Relaxed structures from a DFT study of randomly placed Re atoms on Cu sites in Cu (Fm-3m); 12.0 per 100 lattice sites

They can include metastable forms, forms that only their symmetry keeps from distorting, and reference structures, such as a clean host or a free molecule. Many lattices were held, and may come from another functional. Learned potentials proposed many of the starting structures, and made any amorphous part.

A periodic cell (183 Cu and 25 Re atoms), relaxed in PBEsol with the lattice free:
208
Lattice="3.6279 -9.0017 9.0403 3.6316 -7.1844 -10.8329 12.6921 5.391 -0.0079" pbc="T T T"
Cu 5.402 -7.214 -9.061
Re 7.149 -5.371 -9.028
Cu 10.864 -5.446 -9.004
Cu 12.826 -3.671 -9.021
Cu 8.947 -3.607 -9.018
Cu 16.336 -3.619 -9.011
Cu 14.548 -1.805 -9.037
Re 10.91 -3.558 -7.294
Cu 9.089 -8.988 -7.242
Cu 3.546 -7.188 -7.203
Cu 7.294 -7.179 -7.217
Cu 10.878 -7.197 -7.22
Cu 5.378 -5.445 -7.152
Cu 9.064 -5.388 -7.222
Cu 12.717 -5.416 -7.191
Cu 16.265 -5.436 -7.216
Cu 14.514 -3.62 -7.212
Cu 12.788 -1.772 -7.231
Cu 14.501 0.022 -7.245
Re 5.444 -8.985 -7.103
Cu 7.275 -3.561 -7.131
Re 5.457 -10.718 -5.459
Cu 5.416 -3.568 -5.46
Cu 9.106 -10.791 -5.428
Cu 7.408 -8.978 -5.365
Cu 10.884 -8.99 -5.441
Re 5.419 -7.273 -5.374
Cu 9.128 -7.192 -5.432
Cu 12.672 -7.216 -5.432
Cu 16.326 -7.191 -5.415
Cu 3.569 -5.38 -5.399
Cu 7.295 -5.414 -5.433
Cu 10.896 -5.417 -5.419
Cu 14.469 -5.436 -5.41
Cu 9.127 -3.593 -5.436
Cu 12.704 -3.599 -5.43
Cu 7.23 -1.752 -5.44
Cu 10.926 -1.779 -5.45
Cu 14.478 -1.789 -5.406
Cu 12.693 0.013 -5.433
Cu 16.17 -3.613 -5.348
Cu 7.303 -3.617 -3.757
Cu 5.371 -1.76 -3.692
Cu 9.103 -1.797 -3.706
Cu 7.224 0.023 -3.661
Cu 9.092 -12.56 -3.629
Cu 7.293 -10.79 -3.623
Cu 10.884 -10.756 -3.63
Cu 14.459 -10.725 -3.56
Cu 9.131 -8.981 -3.6
Cu 12.65 -8.963 -3.621
Cu 16.313 -8.946 -3.611
Cu 3.54 -7.22 -3.558
Cu 7.321 -7.203 -3.592
Cu 10.88 -7.199 -3.614
Cu 14.47 -7.204 -3.632
Cu 18.157 -7.194 -3.609
Re 5.439 -5.384 -3.609
Cu 9.124 -5.405 -3.633
Cu 12.659 -5.427 -3.632
Cu 16.285 -5.42 -3.61
Cu 3.566 -3.585 -3.649
Cu 10.9 -3.603 -3.626
Cu 14.432 -3.616 -3.603
Cu 12.711 -1.796 -3.632
Cu 10.932 0.013 -3.625
Cu 14.466 0.002 -3.613
Cu 12.705 1.808 -3.599
Cu 5.428 -9.035 -3.535
Cu 9.028 -14.409 -1.883
Cu 10.896 -12.546 -1.872
Re 5.479 -3.662 -1.883
Re 7.215 -1.831 -1.855
Cu 7.288 -12.554 -1.8
Cu 5.44 -10.816 -1.795
Cu 9.096 -10.784 -1.804
Cu 12.63 -10.713 -1.81
Cu 16.366 -10.749 -1.836
Re 7.293 -9.003 -1.789
Cu 10.862 -8.973 -1.783
Re 18.203 -8.988 -1.811
Cu 14.502 -8.92 -1.818
Cu 5.432 -7.209 -1.783
Cu 9.111 -7.177 -1.782
Cu 12.653 -7.225 -1.792
Cu 16.339 -7.187 -1.796
Cu 7.324 -5.465 -1.778
Cu 3.557 -5.443 -1.793
Cu 10.898 -5.412 -1.802
Re 14.447 -5.426 -1.792
Cu 1.838 -3.607 -1.796
Cu 12.663 -3.614 -1.808
Cu 16.278 -3.64 -1.795
Re 9.041 -3.517 -1.759
Cu 3.627 -1.826 -1.808
Cu 11.019 -1.798 -1.831
Cu 14.439 -1.837 -1.797
Re 9.082 -0.081 -1.754
Cu 5.362 0.008 -1.814
Cu 12.739 0.002 -1.797
Cu 10.932 1.751 -1.81
Cu 12.747 3.563 -1.817
Re 14.498 -12.551 -1.706
Cu 7.257 -14.383 0.025
Re 9.162 -12.642 0.008
Re 14.509 -10.872 -0.008
Cu 7.25 -10.773 0.021
Cu 10.879 -10.736 0.018
Cu 5.439 -8.991 -0.003
Cu 9.075 -8.978 0.033
Cu 12.692 -8.975 0.014
Cu 16.339 -8.99 -0.022
Re 3.587 -7.217 0.031
Cu 7.265 -7.196 0.042
Cu 10.874 -7.185 0.027
Cu 14.505 -7.213 0.004
Cu 18.149 -7.185 0.006
Cu 5.417 -5.418 0.039
Cu 9.085 -5.405 0.034
Cu 12.673 -5.41 0.033
Cu 16.315 -5.392 0.003
Cu 3.628 -3.617 0.005
Cu 14.465 -3.62 0.031
Cu 1.84 -1.828 0.012
Cu 5.4 -1.796 0.04
Re 9.134 -1.778 -0.02
Cu 12.708 -1.807 0.043
Cu 0.045 -0.039 -0.039
Cu 3.604 -0.026 -0.007
Cu 14.491 -0.016 0.008
Cu 9.082 1.749 0.026
Cu 5.378 1.785 0.002
Cu 12.757 1.793 0.012
Re 10.924 3.543 -0.035
Cu 7.202 -3.643 0.088
Cu 10.949 -3.633 0.055
Cu 7.179 0.024 0.058
Cu 10.983 0.034 0.05
Cu 7.253 -12.577 1.805
Cu 5.44 -10.759 1.782
Cu 9.077 -10.777 1.815
Cu 12.668 -10.752 1.832
Cu 7.259 -8.982 1.801
Cu 10.872 -8.968 1.803
Cu 14.551 -8.956 1.806
Cu 5.439 -7.205 1.816
Cu 9.057 -7.188 1.809
Cu 12.715 -7.173 1.778
Cu 16.319 -7.173 1.755
Cu 3.619 -5.404 1.833
Cu 7.244 -5.409 1.825
Cu 10.877 -5.402 1.817
Cu 14.511 -5.402 1.795
Cu 1.834 -3.625 1.808
Cu 5.427 -3.606 1.814
Cu 9.062 -3.626 1.826
Cu 12.701 -3.607 1.843
Cu 16.313 -3.609 1.824
Cu 3.615 -1.807 1.821
Cu 7.256 -1.803 1.821
Cu 10.922 -1.785 1.838
Cu 14.489 -1.812 1.838
Cu 5.432 -0.032 1.83
Cu 12.729 -0.011 1.833
Cu 10.923 1.756 1.83
Cu 9.073 0.007 1.868
Cu 7.249 -10.762 3.572
Cu 5.455 -8.98 3.599
Cu 9.045 -8.974 3.588
Re 12.73 -8.948 3.589
Cu 3.639 -7.192 3.61
Cu 7.251 -7.193 3.595
Cu 10.888 -7.191 3.559
Cu 14.575 -7.176 3.596
Re 18.088 -7.16 3.578
Cu 5.46 -5.407 3.603
Cu 9.032 -5.38 3.569
Cu 12.724 -5.429 3.567
Cu 16.309 -5.373 3.601
Cu 3.706 -3.614 3.592
Cu 7.231 -3.589 3.593
Cu 10.846 -3.579 3.56
Cu 14.5 -3.604 3.623
Cu 9.05 -1.803 3.587
Cu 12.692 -1.792 3.625
Cu 10.871 -0.027 3.624
Cu 14.512 -0.014 3.62
Cu 5.455 -10.795 5.424
Cu 7.218 -8.999 5.41
Cu 5.46 -7.178 5.408
Cu 12.74 -7.18 5.407
Re 9.068 -7.148 5.419
Cu 3.65 -5.382 5.4
Cu 7.236 -5.372 5.414
Re 10.883 -5.4 5.442
Cu 14.516 -5.419 5.448
Cu 9.033 -3.57 5.392
Re 12.617 -3.618 5.418
Re 16.353 -3.607 5.427
Cu 10.844 -1.782 5.41
Cu 14.524 -1.771 5.419
Cu 5.482 -9.02 7.221
Cu 3.66 -7.168 7.192
Cu 7.232 -7.193 7.225
Cu 14.515 -3.604 7.204
Cu 10.871 -7.268 7.268
Cu 12.705 -5.467 7.271
Cu 9.045 -5.371 7.279

A periodic cell (183 Cu and 25 Re atoms), relaxed in PBEsol with the lattice free:
208
Lattice="3.5956 -7.2145 -10.8689 -10.8337 3.5901 -7.2502 7.2369 10.833 -3.6153" pbc="T T T"
Cu -1.833 3.595 -19.969
Cu 0.025 5.338 -19.919
Cu -1.878 1.8 -18.192
Cu -3.608 3.613 -18.157
Cu -0.047 3.595 -18.177
Cu -1.806 5.411 -18.157
Cu -5.407 -1.764 -18.111
Cu -3.605 -0.012 -18.133
Cu 1.788 5.386 -18.132
Cu 5.38 5.402 -18.11
Cu 0.006 7.205 -18.088
Re -0.123 1.793 -16.356
Cu 1.825 3.591 -16.369
Cu -5.423 -3.613 -16.269
Cu -3.646 -1.808 -16.28
Cu -5.372 0.009 -16.291
Cu -1.9 -0.038 -16.311
Cu -3.593 1.788 -16.326
Cu 3.683 1.833 -16.289
Cu 5.42 3.628 -16.293
Cu -1.912 3.659 -16.35
Cu -3.608 5.428 -16.309
Cu -0.002 5.368 -16.316
Re 3.587 5.386 -16.299
Cu -1.775 7.168 -16.315
Cu 1.766 7.207 -16.31
Cu -0.007 9.011 -16.307
Cu -7.163 -1.708 -16.248
Re 1.704 0.158 -16.23
Cu -3.66 -3.621 -14.484
Cu -0.039 -3.611 -14.498
Cu -5.432 -1.804 -14.457
Cu -1.88 -1.834 -14.472
Cu 1.784 -1.77 -14.494
Cu -7.192 0.022 -14.482
Cu -3.644 -0.047 -14.463
Cu 3.699 -0.027 -14.47
Cu -5.345 1.766 -14.495
Cu 5.441 1.797 -14.476
Re 0.003 3.437 -14.53
Cu -3.626 3.608 -14.488
Cu 3.665 3.586 -14.466
Cu 7.208 3.635 -14.517
Cu -5.358 5.422 -14.486
Cu -1.825 5.395 -14.505
Cu 1.783 5.378 -14.481
Cu 5.425 5.425 -14.494
Cu -3.569 7.192 -14.483
Cu -0.016 7.183 -14.516
Cu 3.575 7.22 -14.508
Cu -1.762 8.979 -14.498
Cu 1.76 9.017 -14.523
Cu -0.148 -0.039 -14.428
Cu -1.946 1.758 -14.446
Re 1.814 1.796 -14.412
Re 9.125 3.653 -12.756
Cu -0.044 -5.366 -12.696
Cu -1.851 -3.605 -12.666
Cu 1.788 -3.595 -12.704
Cu -3.667 -1.839 -12.676
Re -0.044 -1.806 -12.659
Re 3.64 -1.819 -12.664
Cu -9.006 -0.003 -12.71
Cu -5.443 -0.028 -12.677
Cu 5.455 -0.004 -12.664
Cu -7.199 1.777 -12.671
Cu -3.657 1.778 -12.65
Cu 3.703 1.791 -12.652
Cu 7.245 1.821 -12.71
Cu -5.372 3.593 -12.663
Cu -1.865 3.589 -12.7
Cu 5.469 3.608 -12.68
Cu -3.603 5.411 -12.677
Cu -0.032 5.398 -12.717
Cu 3.662 5.415 -12.703
Cu 7.26 5.412 -12.741
Cu -5.363 7.209 -12.668
Cu -1.804 7.18 -12.695
Re 1.797 7.224 -12.701
Cu 5.366 7.282 -12.728
Cu -0.035 9.016 -12.69
Cu -1.766 10.821 -12.667
Cu -1.91 -0.041 -12.644
Cu 1.83 -0.019 -12.612
Cu -0.079 1.728 -12.589
Cu 1.859 3.647 -12.617
Cu -3.532 8.947 -12.646
Cu -0.056 3.673 -10.959
Cu 1.761 -5.305 -10.935
Cu 3.642 -3.607 -10.851
Cu -1.864 -1.806 -10.862
Cu 5.465 -1.813 -10.864
Cu -7.26 -0.019 -10.887
Cu -3.673 -0.038 -10.885
Cu -8.993 1.81 -10.865
Cu -5.461 1.762 -10.881
Cu -1.865 1.789 -10.871
Cu 5.48 1.801 -10.877
Cu -7.185 3.591 -10.886
Cu -3.653 3.603 -10.876
Cu 3.674 3.56 -10.866
Cu -5.396 5.42 -10.887
Cu -1.833 5.408 -10.878
Cu 1.859 5.367 -10.913
Cu 9.079 5.438 -10.856
Re 5.497 5.475 -10.866
Cu -3.591 7.201 -10.861
Cu -0.061 7.222 -10.941
Cu 3.609 7.237 -10.884
Re 7.173 7.164 -10.86
Cu -1.806 9.012 -10.85
Cu 1.782 9.021 -10.868
Cu -3.575 10.803 -10.852
Cu -0.017 10.808 -10.861
Re 3.55 -7.143 -10.807
Cu -0.028 -3.585 -10.847
Cu 1.819 -1.832 -10.823
Cu -0.044 -0.08 -10.827
Cu 3.658 -0.013 -10.824
Re 1.768 1.789 -10.801
Cu 7.243 3.603 -10.845
Cu -5.388 8.997 -10.847
Cu -1.765 12.63 -10.835
Cu -3.659 -1.775 -9.082
Cu 3.659 -1.827 -9.06
Cu -5.488 -0.051 -9.078
Cu -1.806 0.002 -9.059
Cu 5.491 -0.005 -9.068
Cu -7.211 1.778 -9.058
Re -3.676 1.756 -9.08
Cu 3.691 1.782 -9.057
Re 0.046 1.91 -9.085
Cu -8.967 3.627 -9.082
Cu -5.423 3.612 -9.069
Cu -1.926 3.611 -9.082
Cu 5.44 3.602 -9.05
Cu -7.184 5.423 -9.08
Cu -3.643 5.406 -9.082
Cu -5.414 7.205 -9.087
Cu -1.823 7.197 -9.072
Re 1.748 7.155 -9.067
Cu -3.616 9.011 -9.082
Cu -0.011 9.016 -9.07
Cu -1.786 10.81 -9.068
Cu 1.813 -3.597 -9.038
Cu -0.02 -1.817 -9.039
Cu 1.836 -0.039 -9.007
Cu 1.965 3.647 -9.041
Re 0.059 5.413 -9.007
Cu 3.667 5.418 -9.048
Cu 7.281 5.371 -8.984
Cu 5.338 7.276 -9.046
Cu 3.599 9.076 -9.028
Cu 1.781 10.789 -9.038
Cu 0.02 12.622 -9.036
Cu -1.827 -1.754 -7.26
Cu -3.663 -0.047 -7.255
Cu 0.008 0.016 -7.269
Re -0.011 3.624 -7.288
Cu 5.434 5.32 -7.258
Cu -3.668 7.185 -7.326
Cu -1.815 9.035 -7.329
Cu 0.01 10.808 -7.273
Cu 1.845 -1.792 -7.25
Re 3.716 -0.023 -7.233
Cu -5.465 1.771 -7.234
Cu -1.858 1.792 -7.22
Cu 1.872 1.782 -7.217
Re -7.208 3.63 -7.235
Cu -3.663 3.63 -7.233
Cu 3.675 3.572 -7.212
Cu -5.415 5.428 -7.249
Cu -1.879 5.447 -7.22
Cu 1.884 5.386 -7.16
Cu 3.535 7.209 -7.238
Cu -0.039 7.261 -7.172
Re 7.211 7.252 -7.198
Cu 1.801 9.02 -7.228
Re 5.434 8.984 -7.176
Cu 3.598 10.851 -7.195
Cu 0.022 -1.757 -5.484
Re 5.456 7.194 -5.494
Cu -1.798 0 -5.43
Cu 1.843 0.002 -5.438
Re -3.637 1.763 -5.425
Cu -0.014 1.782 -5.406
Cu 3.675 1.808 -5.429
Cu -5.426 3.617 -5.415
Cu -1.842 3.625 -5.431
Cu 1.825 3.595 -5.45
Cu -3.642 5.42 -5.409
Cu -0.008 5.435 -5.394
Cu 3.647 5.388 -5.422
Cu 1.824 7.209 -5.422
Cu 3.557 9.046 -5.391
Cu 5.417 10.885 -5.424
Cu 7.302 9.091 -5.339
Cu -0.002 3.614 -3.651
Cu 1.844 5.387 -3.652
Cu 5.411 8.979 -3.651
Cu 0.029 0.005 -3.604
Cu -1.813 1.801 -3.622
Re 1.85 1.835 -3.645
Cu 3.669 3.632 -3.644
Cu 3.599 7.197 -3.617
Cu 0.017 1.847 -1.831
Cu 1.853 3.62 -1.827
Cu 3.613 5.412 -1.841

A periodic cell (183 Cu and 25 Re atoms), relaxed in PBEsol with the lattice free:
208
Lattice="-0.0065 7.2396 10.859 0.0173 -10.8341 7.2224 14.4659 -0.02 0.0046" pbc="T T T"
Cu 14.443 -0.016 0.015
Cu 3.678 -1.782 1.798
Re 7.334 -1.83 1.792
Re 10.72 -1.796 1.78
Cu 14.445 -1.757 1.79
Cu 1.826 0.01 1.81
Cu 5.427 0.022 1.797
Cu 12.637 0.02 1.807
Cu 9.026 0.081 1.792
Cu 9.054 -5.433 3.628
Cu 1.832 -5.342 3.593
Cu 3.659 -3.561 3.592
Re 14.425 -3.553 3.643
Cu 5.458 -1.785 3.614
Cu 12.551 -1.754 3.583
Cu 1.905 -1.732 3.585
Cu 3.669 0.008 3.601
Cu 7.245 0.017 3.642
Cu 14.459 -0.027 3.621
Cu 1.81 1.764 3.628
Cu 5.468 1.768 3.63
Cu 12.625 1.763 3.637
Re 12.751 -5.394 3.69
Cu 7.234 -3.624 3.691
Cu 10.852 -3.636 3.683
Cu 10.812 0.024 3.656
Cu 9.031 1.791 3.658
Cu 9.041 -1.764 3.766
Cu 1.871 -7.258 5.385
Cu 5.435 -7.278 5.386
Cu 9.064 -7.282 5.365
Cu 12.616 -7.323 5.424
Cu 7.241 -5.465 5.378
Cu 10.848 -5.465 5.444
Cu 3.624 -5.424 5.353
Cu 1.923 -3.576 5.437
Cu 5.407 -3.604 5.403
Cu 9.05 -3.637 5.448
Re 14.464 -1.868 5.38
Cu 3.652 -1.75 5.418
Cu 7.217 -1.783 5.442
Cu 1.812 0.001 5.443
Cu 5.454 -0.007 5.439
Cu 12.654 -0.016 5.43
Cu 3.661 1.739 5.395
Cu 10.842 1.813 5.447
Cu 14.455 1.76 5.432
Cu 12.622 3.589 5.425
Re 14.461 -5.434 5.482
Cu 12.545 -3.593 5.549
Cu 10.837 -1.79 5.472
Cu 9.023 0.028 5.481
Cu 7.235 1.783 5.48
Cu 5.437 3.569 5.459
Cu 9.031 3.576 5.466
Cu 7.273 -7.314 7.123
Cu 5.349 -5.468 7.098
Cu 1.851 -9.096 7.187
Cu 5.441 -9.066 7.169
Cu 9.054 -9.058 7.168
Cu 12.659 -9.063 7.237
Cu 3.632 -7.267 7.186
Cu 10.839 -7.295 7.229
Re 0.07 -7.208 7.23
Cu 9.071 -5.499 7.174
Cu 1.94 -5.333 7.234
Re 7.207 -3.702 7.248
Cu 3.685 -3.551 7.21
Cu 1.84 -1.782 7.25
Cu 9.02 -1.81 7.243
Cu 12.667 1.835 7.236
Re 3.574 3.55 7.247
Cu 14.419 3.667 7.188
Cu 12.598 -5.438 7.291
Cu 0.007 -3.576 7.296
Cu 10.783 -3.619 7.268
Cu 5.451 -1.779 7.253
Cu 12.646 -1.821 7.277
Cu 14.422 -0.054 7.258
Cu 3.637 0.005 7.267
Cu 7.24 0 7.253
Re 10.866 0.036 7.251
Cu 5.443 1.78 7.251
Cu 9.03 1.819 7.266
Re 1.807 1.857 7.334
Cu 7.22 3.598 7.252
Cu 10.841 3.608 7.253
Cu 7.244 -9.071 9.01
Cu 10.85 -9.057 9.038
Cu 3.61 -9.05 9.036
Cu 9.027 -7.312 9.036
Re 5.503 -7.238 9.008
Re 7.168 -5.46 8.972
Cu 3.708 -5.379 9.015
Cu 1.847 -3.579 9.042
Cu 9.034 0.019 9.049
Cu 7.235 1.819 9.031
Re 0.034 1.883 9.02
Cu 5.431 3.61 9.038
Cu 9.032 3.609 9.025
Cu 12.642 3.64 9.05
Cu 3.647 5.423 9.04
Cu 7.203 5.419 9.005
Cu 10.844 5.431 9.025
Cu 14.468 -9.096 9.085
Cu 12.635 -7.269 9.054
Re 1.777 -7.158 9.066
Re 10.794 -5.469 9.072
Cu 14.381 -5.375 9.066
Cu 5.419 -3.577 9.088
Cu 9.055 -3.587 9.09
Cu 12.601 -3.62 9.057
Cu 0.014 -1.801 9.052
Re 3.668 -1.784 9.098
Cu 7.248 -1.804 9.051
Cu 10.834 -1.779 9.051
Cu 1.842 -0.025 9.118
Cu 5.478 0.021 9.075
Cu 12.67 0.024 9.059
Cu 3.683 1.787 9.14
Cu 10.857 1.842 9.054
Cu 1.805 3.751 9.146
Cu 14.413 5.405 9.062
Cu 9.015 5.48 10.692
Re 1.827 -5.458 10.794
Cu 14.45 -3.635 10.843
Cu 14.468 -0.003 10.828
Cu 9.032 1.829 10.85
Cu 7.225 3.604 10.788
Cu 10.85 3.608 10.784
Cu 5.467 5.442 10.842
Cu 3.72 -7.279 10.892
Cu 7.26 -7.3 10.92
Cu 10.842 -7.278 10.862
Cu 14.394 -7.288 10.883
Cu 9.003 -5.472 10.885
Cu 5.44 -5.432 10.914
Cu 12.627 -5.442 10.867
Cu 3.646 -3.638 10.865
Cu 7.245 -3.645 10.878
Cu 10.833 -3.64 10.886
Cu 1.812 -1.837 10.866
Cu 5.517 -1.805 10.88
Re 9.02 -1.773 10.893
Re 12.65 -1.793 10.857
Cu 3.696 0.011 10.889
Cu 7.251 0.046 10.851
Cu 10.845 0.066 10.87
Cu 5.47 1.841 10.869
Cu 12.637 1.83 10.892
Cu 1.838 1.867 10.873
Cu 3.667 3.673 10.859
Cu 14.45 3.667 10.891
Cu 1.819 5.46 10.932
Cu 12.613 5.462 10.852
Cu 3.652 7.22 10.852
Cu 1.788 -7.231 12.599
Cu 10.833 -5.471 12.643
Cu 14.443 -5.426 12.621
Cu 12.664 -3.619 12.647
Cu 3.685 -1.904 12.591
Cu 0.013 -1.81 12.645
Cu 5.49 0.003 12.644
Cu 0.028 1.833 12.589
Cu 3.675 1.915 12.619
Cu 12.601 3.667 12.624
Cu 7.238 -5.468 12.677
Cu 3.631 -5.433 12.653
Cu 1.801 -3.608 12.667
Cu 5.472 -3.647 12.668
Cu 9.009 -3.644 12.664
Cu 7.236 -1.803 12.683
Cu 10.852 -1.777 12.685
Re 1.897 -0.006 12.688
Cu 12.708 0.023 12.677
Cu 9.019 0.057 12.676
Cu 7.207 1.813 12.688
Cu 10.862 1.785 12.674
Cu 1.833 3.678 12.66
Cu 5.455 3.662 12.662
Re 9.052 3.699 12.671
Re 3.598 -0.023 14.338
Cu 1.801 -5.399 14.418
Cu 5.459 -5.419 14.444
Cu 12.652 -5.439 14.44
Cu 3.65 -3.644 14.431
Cu 7.249 -3.626 14.446
Re 10.849 -3.643 14.437
Cu 5.444 -1.839 14.436
Cu 9.036 -1.791 14.425
Cu 12.667 -1.801 14.441
Cu 9.032 -5.454 14.46
Cu 14.434 -3.655 14.457
Cu 1.789 -1.896 14.475
Cu 0.032 -0.036 14.472
Cu 7.228 0.008 14.465
Cu 10.846 -0.003 14.46
Cu 5.418 1.827 14.458
Cu 5.448 -3.621 16.231
Cu 9.02 -3.587 16.209
Cu 3.641 -1.84 16.226
Cu 7.232 -1.817 16.206
Cu 10.848 -1.817 16.24
Re 1.811 -3.666 16.276
Cu 12.667 -3.607 16.253
Cu 14.469 -1.854 16.29
Cu 7.234 -3.577 18.029
Cu 10.845 -3.577 18.028
